{"compound": "AgBP2S6", "system": "free-standing 2D crystal, +0.75% biaxial strain in its plane", "method": "PBE", "electron band mass [m₀]": 0.67}
{"compound": "GaSe", "system": "sheet, +1.5% uniaxial strain along a shortest lattice vector", "method": "PBEsol", "electron band mass [m₀]": 0.15}
{"compound": "niningerite (magnesium monosulfide)", "method": "PBEsol", "electron band mass [m₀]": 0.34}
{"compound": "Ta2O5", "space_group": "Cm", "system": "+1.5% shear strain between [010] and [001]", "method": "PBEsol", "electron band mass [m₀]": 2.42}
{"compound": "orthorhombic SnSiO4", "space_group": "Pmmm", "system": "at 5 GPa", "method": "PBE", "electron band mass [m₀]": 0.26}
{"compound": "tetragonal PbTiO3", "space_group": "P4mm", "system": "-1.6% biaxial strain in the (110) plane", "method": "LDA", "remark": "doubtful", "electron band mass [m₀]": 0.68}
{"compound": "rhombohedral magnesium monoxide", "space_group": "R-3m", "system": "+1.5% biaxial strain in the (0001) plane", "method": "PBE", "electron band mass [m₀]": 0.39}
{"compound": "Mg5Se4Te", "space_group": "I-4m2", "method": "PBEsol", "electron band mass [m₀]": 0.19}
{"compound": "tetragonal TiHf2SiO8", "space_group": "I-4m2", "system": "+1.2% shear strain between [110] and [001]", "method": "PBEsol", "electron band mass [m₀]": 1.67}
{"compound": "HfSSe", "space_group": "C2/m", "system": "+2.25% shear strain between [010] and [001]", "method": "optB88-vdW", "remark": "doubtful", "electron band mass [m₀]": 0.45}
{"compound": "Li2HSCl", "space_group": "Imma", "method": "PBEsol", "electron band mass [m₀]": 0.59}
{"compound": "zinc-blende germanium carbide", "method": "WC", "electron band mass [m₀]": 0.32}
{"compound": "orthorhombic tungsten molybdenum selenide (W3MoSe8)", "space_group": "Imm2", "system": "+3% uniaxial strain along [001]", "method": "rev-vdW-DF2", "remark": "doubtful", "electron band mass [m₀]": 0.81}
{"compound": "cubic magnesium zinc aluminum oxide (MgZnAl4O8)", "space_group": "F-43m", "system": "at 10 GPa", "method": "PBE", "electron band mass [m₀]": 0.38}
{"compound": "beta-trisilicon tetranitride", "space_group": "P6_3/m", "system": "+1% biaxial strain in the (10-10) plane", "method": "PBEsol", "electron band mass [m₀]": 0.50, "experiment": "Si3N4 (amorphous): electron mass 0.5 m_e (film, approximate value)"}
{"compound": "PtSe2", "system": "sheet, +1% uniaxial strain in its plane, at right angles to a shortest lattice vector", "method": "r2SCAN", "remark": "doubtful", "electron band mass [m₀]": 0.31}